Computed values

r2SCAN+rVV10 run on monoclinic C18H14N2O4Zn (space group C2/c, monoclinic) finished: mean Bader atomic volume of nitrogen = 13.6 Å³, mean Bader atomic volume of hydrogen = 6.4 Å³, mean Bader atomic volume of zinc = 10.9 Å³, mean Bader atomic volume of carbon = 10.5 Å³, mean Bader atomic volume of oxygen = 16.8 Å³
r2SCAN run on tetragonal MgRhAs (space group P4/nmm, tetragonal) finished: mean Bader atomic volume of magnesium = 6.1 Å³, mean Bader atomic volume of rhodium = 18.5 Å³, mean Bader atomic volume of arsenic = 26.0 Å³
r2SCAN run on RhIrIn2 (space group P4/mmm) finished: mean Bader atomic volume of rhodium = 17.8 Å³, mean Bader atomic volume of iridium = 20.2 Å³, mean Bader atomic volume of indium = 14.2 Å³
r2SCAN run on orthorhombic Ba2Pd2Zn (space group Immm, orthorhombic) finished: mean Bader atomic volume of barium = 28.3 Å³, mean Bader atomic volume of palladium = 27.3 Å³, mean Bader atomic volume of zinc = 22.1 Å³
r2SCAN+rVV10 run on orthorhombic BaH2I (space group Fmmm, orthorhombic) finished: mean Bader atomic volume of barium = 27.5 Å³, mean Bader atomic volume of hydrogen = 11.2 Å³, mean Bader atomic volume of iodine = 51.7 Å³
r2SCAN+rVV10 run on hexagonal SrAuBi (space group P63/mmc, hexagonal) finished: mean Bader atomic volume of strontium = 20.3 Å³, mean Bader atomic volume of gold = 31.3 Å³, mean Bader atomic volume of bismuth = 36.3 Å³
r2SCAN+U+rVV10 run on monoclinic ordered MnI1.5Cl0.5 (space group C2/m, monoclinic) finished: mean Bader atomic volume of manganese = 13.0 Å³, mean Bader atomic volume of iodine = 44.1 Å³, mean Bader atomic volume of chlorine = 31.3 Å³
r2SCAN run on TaV8W3 (space group P3m1) finished: mean Bader atomic volume of tantalum = 16.4 Å³, mean Bader atomic volume of vanadium = 11.8 Å³, mean Bader atomic volume of tungsten = 20.3 Å³
r2SCAN run on tetragonal RbAs4F13 (space group I-4, tetragonal) finished: mean Bader atomic volume of rubidium = 26.8 Å³, mean Bader atomic volume of arsenic = 14.8 Å³, mean Bader atomic volume of fluorine = 15.3 Å³
r2SCAN+rVV10 run on cubic NaCe3Se4 (space group Pm-3m, cubic) finished: mean Bader atomic volume of sodium = 9.2 Å³, mean Bader atomic volume of cerium = 22.2 Å³, mean Bader atomic volume of selenium = 34.9 Å³
r2SCAN run on monoclinic RhPt2Ga8 (space group C2/m, monoclinic) finished: mean Bader atomic volume of rhodium = 18.8 Å³, mean Bader atomic volume of platinum = 21.4 Å³, mean Bader atomic volume of gallium = 14.8 Å³
r2SCAN run on orthorhombic La2CuSbS5 (space group Cmc21, orthorhombic) finished: mean Bader atomic volume of lanthanum = 21.1 Å³, mean Bader atomic volume of copper = 13.7 Å³, mean Bader atomic volume of antimony = 22.0 Å³, mean Bader atomic volume of sulfur = 26.7 Å³
r2SCAN+rVV10 run on tetragonal Rb2YbMgSb2 (space group P-4m2, tetragonal) finished: mean Bader atomic volume of rubidium = 32.7 Å³, mean Bader atomic volume of ytterbium = 19.9 Å³, mean Bader atomic volume of magnesium = 9.3 Å³, mean Bader atomic volume of antimony = 61.4 Å³
r2SCAN run on orthorhombic Nb3NiN (space group Cmcm, orthorhombic) finished: mean Bader atomic volume of niobium = 14.4 Å³, mean Bader atomic volume of nickel = 16.0 Å³, mean Bader atomic volume of nitrogen = 10.0 Å³
r2SCAN+rVV10 run on orthorhombic ordered CsTe0.5S0.5 (space group Pnma, orthorhombic) finished: mean Bader atomic volume of cesium = 38.7 Å³, mean Bader atomic volume of tellurium = 49.0 Å³, mean Bader atomic volume of sulfur = 32.7 Å³
r2SCAN run on monoclinic Cr6C3N (space group C2/m, monoclinic) finished: mean Bader atomic volume of chromium = 9.1 Å³, mean Bader atomic volume of carbon = 9.9 Å³, mean Bader atomic volume of nitrogen = 9.6 Å³
r2SCAN run on orthorhombic Sr4In3Si (space group Pmm2, orthorhombic) finished: mean Bader atomic volume of strontium = 23.2 Å³, mean Bader atomic volume of indium = 45.7 Å³, mean Bader atomic volume of silicon = 42.6 Å³
r2SCAN run on monoclinic YScAu2Sn2 (space group Pm, monoclinic) finished: mean Bader atomic volume of yttrium = 16.0 Å³, mean Bader atomic volume of scandium = 12.2 Å³, mean Bader atomic volume of gold = 29.2 Å³, mean Bader atomic volume of tin = 28.1 Å³
r2SCAN run on rhombohedral Ca2Pt3Sb (space group R-3m, rhombohedral) finished: mean Bader atomic volume of calcium = 13.3 Å³, mean Bader atomic volume of platinum = 23.8 Å³, mean Bader atomic volume of antimony = 21.5 Å³
r2SCAN+rVV10 run on orthorhombic SrAg2GeSe4 (space group I222, orthorhombic) finished: mean Bader atomic volume of silver = 21.6 Å³, mean Bader atomic volume of strontium = 20.2 Å³, mean Bader atomic volume of germanium = 14.8 Å³, mean Bader atomic volume of selenium = 30.7 Å³
r2SCAN run on monoclinic MgSc5N6 (space group C2/m, monoclinic) finished: mean Bader atomic volume of magnesium = 4.9 Å³, mean Bader atomic volume of scandium = 8.6 Å³, mean Bader atomic volume of nitrogen = 14.6 Å³
r2SCAN run on hexagonal Ti3PN2 (space group P63/mmc, hexagonal) finished: mean Bader atomic volume of titanium = 8.4 Å³, mean Bader atomic volume of phosphorus = 18.7 Å³, mean Bader atomic volume of nitrogen = 11.7 Å³
r2SCAN run on hexagonal YbGa2 (space group P63/mmc, hexagonal) finished: mean Bader atomic volume of ytterbium = 16.6 Å³, mean Bader atomic volume of gallium = 21.9 Å³
r2SCAN+rVV10 run on monoclinic CaYb(CN2)I2 (space group Cm, monoclinic) finished: mean Bader atomic volume of calcium = 13.8 Å³, mean Bader atomic volume of ytterbium = 17.1 Å³, mean Bader atomic volume of carbon = 6.6 Å³, mean Bader atomic volume of nitrogen = 17.0 Å³, mean Bader atomic volume of iodine = 51.4 Å³
r2SCAN run on trigonal Ba3MgRuIrO9 (space group P-3m1, trigonal) finished: mean Bader atomic volume of barium = 21.9 Å³, mean Bader atomic volume of magnesium = 4.6 Å³, mean Bader atomic volume of ruthenium = 9.7 Å³, mean Bader atomic volume of iridium = 11.0 Å³, mean Bader atomic volume of oxygen = 12.7 Å³
r2SCAN run on orthorhombic V3Rh2Ir (space group Ima2, orthorhombic) finished: mean Bader atomic volume of vanadium = 9.6 Å³, mean Bader atomic volume of rhodium = 17.0 Å³, mean Bader atomic volume of iridium = 18.9 Å³
r2SCAN+rVV10 run on monoclinic C13H13NO5 (space group Pc, monoclinic) finished: mean Bader atomic volume of carbon = 9.8 Å³, mean Bader atomic volume of hydrogen = 4.8 Å³, mean Bader atomic volume of oxygen = 17.4 Å³, mean Bader atomic volume of nitrogen = 10.5 Å³
r2SCAN run on orthorhombic Nb3WRe (space group Cmcm, orthorhombic) finished: mean Bader atomic volume of niobium = 14.7 Å³, mean Bader atomic volume of tungsten = 18.9 Å³, mean Bader atomic volume of rhenium = 20.8 Å³
r2SCAN run on orthorhombic Sr3Sn4 (space group Immm, orthorhombic) finished: mean Bader atomic volume of strontium = 22.6 Å³, mean Bader atomic volume of tin = 43.3 Å³
r2SCAN run on triclinic La6CoRhIn2 (space group P-1, triclinic) finished: mean Bader atomic volume of lanthanum = 27.5 Å³, mean Bader atomic volume of cobalt = 21.3 Å³, mean Bader atomic volume of rhodium = 27.2 Å³, mean Bader atomic volume of indium = 51.1 Å³
r2SCAN run on tetragonal MgAgZn2 (space group P4mm, tetragonal) finished: mean Bader atomic volume of magnesium = 6.2 Å³, mean Bader atomic volume of silver = 23.5 Å³, mean Bader atomic volume of zinc = 17.5 Å³
r2SCAN run on K3TlSc2O6 (space group C2/m) finished: mean Bader atomic volume of potassium = 17.1 Å³, mean Bader atomic volume of thallium = 16.3 Å³, mean Bader atomic volume of scandium = 8.6 Å³, mean Bader atomic volume of oxygen = 14.5 Å³